{"compound": "beta-Si₃N₄", "system": "silicon vacancy (V_{Si}), charge -3, spin 1/2, about Cs symmetry, nucleus: N with 2 Si at 1.62 Å, 3.04 Å from the atom with the most spin, mean of 2 alike", "method": "DFT-HSE06", "¹⁴N principal hyperfine coupling constant (smallest in magnitude) [MHz]": 3.36, "intermediate-magnitude principal value of the ¹⁴N hyperfine tensor [MHz]": 3.42, "largest-magnitude principal value of the ¹⁴N hyperfine tensor [MHz]": 6.91, "core contribution to A_iso(¹⁴N) [MHz]": -0.97}